When a hexagonal Nb5NiGe3(0001) slab (P63/mcm) is calculated with DFT-r2SCAN, the electron work function is 3.77 eV.

When Ni2GeRe2TeO14 (P-31c) is calculated with r2SCAN+U+rVV10, the calculated VBM–CBM gap is 3.42 eV.

We ran DFT-HSE06 on trigonal Sc2GaSiSe4 (P-3m1) and found that its E_f is -1.35 eV per atom.

We ran DFT-r2SCAN on tetragonal W4Si8O27 (P4) and found that its cell volume per atom is 15.3 Å³ per atom.

We ran r2SCAN+rVV10 on rhombohedral Ba6BiSc(BO3)6 (R-3) and found that its total magnetic moment per atom is 0.00 μB/atom.

When the (110) surface of Ti2RuO6 (P42/mnm) is calculated with DFT-r2SCAN, the r2SCAN molecular adsorption energy of CH4 is -0.40 eV.

When orthorhombic Cd5Fe6O14 (Cmc21) is calculated with DFT-HSE06, the calculated minimum direct band gap is 2.91 eV.

When trigonal MgHf2TiN4 (P-3m1) is calculated with DFT-r2SCAN, the modulus of rigidity is 189 GPa and the Young's modulus (Y) is 454 GPa.

We ran r2SCAN+rVV10 on KRu2Sb2 (I4/mmm) and found that its cell volume per atom is 23.4 Å³ per atom.

When an orthorhombic LaAs3O9(110) slab (C2221) is calculated with DFT-r2SCAN, the ionization potential is 6.94 eV.

We ran r2SCAN+rVV10 on BaMgI4 (I41/a) and found that its E_f is -1.61 eV per atom.

We ran DFT-HSE06 on orthorhombic CaGe2O5 (Pbcn) and found that its calculated VBM–CBM gap is 4.36 eV.

When tetragonal KBa3Sr4Ir4Ta4O24 (P-42m) is calculated with DFT-r2SCAN, the calculated density is 8.63 g/cc, the energy above the convex hull of competing phases is 18 meV atom⁻¹, the cohesive energy is 6.17 eV per atom and the total density of states (TDOS) at E_F is 0.33 per eV per atom.

When triclinic LaLu3Cr6O24 (P-1) is calculated with DFT-HSE06, the calculated VBM–CBM gap is 3.35 eV.

When Nb on Ti's site in Ti3GeO8 (P-4m2) is calculated with a hydrogen-like model (on r2SCAN's band mass) (remark: a hydrogen-like estimate), the dopant donor level below the CBM (HSE06) is 0.01 eV and the deepest defect level from the nearest band edge (HSE06) is 0.01 eV.

When the (0001) surface of CsLa2YTe4 (R-3m) is calculated with r2SCAN+rVV10, the γ_surf is 0.44 J/m^2.

When Sc6Nb3C8 (P-1) is calculated with DFT-r2SCAN, the cell volume per atom is 12.8 Å³ per atom.

We ran DFT-r2SCAN on triclinic Fe2NiRhSbAs7 (P1) and found that its total magnetic moment per atom is 0.00 μB/atom.

When a monoclinic V2Se9(11-1) slab (C2/c) is calculated with r2SCAN+rVV10, the γ_surf is 0.18 J/m^2.

We ran DFT-r2SCAN on hexagonal WRe4C3 (P-6m2) and found that its calculated density is 17.81 g/cc, its energy above the convex hull of competing phases is 10 meV atom⁻¹, its cohesive energy is 7.72 eV per atom and its total density of states (TDOS) at E_F is 0.21 per eV per atom.

When tetragonal La4AlN3 (P4mm) is calculated with DFT-r2SCAN, the cell volume per atom is 20.9 Å³ per atom.

When Ag3SiH2I3 (P21/m) is calculated with DFT-HSE06, the calculated VBM–CBM gap is 2.11 eV.

When a hexagonal CrIr3(0001) slab (P63/mmc) is calculated with RPBE, the adsorption energy of atomic hydrogen at the GGA-RPBE level is -0.49 eV, the DFT-RPBE OH adsorption energy is 0.05 eV and the energy of adsorption of H minus that of OH using the Hammer–Hansen–Nørskov revised PBE (RPBE) functional is -0.54 eV.

When chalcopyrite AgAlSe2 is calculated with DFT-r2SCAN, the E_f is -0.74 eV per atom.

When rhombohedral NiAlO2 (R-3m) is calculated with DFT (LDA), the E_f is -2.28 eV per atom.

When triclinic Cs2Zr7Ta2C6Bi4 (P-1) is calculated with DFT-r2SCAN, the surface energy of the most stable facet and termination is 0.06 J/m^2 and the work function ϕ of the energetically favoured termination of the easiest-to-form crystal face is 0.97 eV.

When trigonal GaHfO3 (P-31m) is calculated with DFT-r2SCAN, the total magnetic moment per atom is 0.00 μB/atom.

We ran DFT-r2SCAN on trigonal Ti9Hg2B16 (P-3m1) and found that its cell volume per atom is 9.7 Å³ per atom.

When an orthorhombic Sc2CoNi2Si(101) slab (Amm2) is calculated with RPBE, the adsorption energy of atomic nitrogen at the GGA-RPBE level is -1.21 eV.

When orthorhombic Mn6Si5 (Ibam) is calculated with DFT-HSE06, the calculated VBM–CBM gap is 0.00 eV.

We ran DFT-r2SCAN on rhombohedral MgZr12C8O8 (R-3m) and found that its E_f is -2.02 eV per atom.

We ran DFT-r2SCAN on tetragonal Co4Mn3CrS8 (P-4) and found that its calculated VBM–CBM gap is 0.00 eV.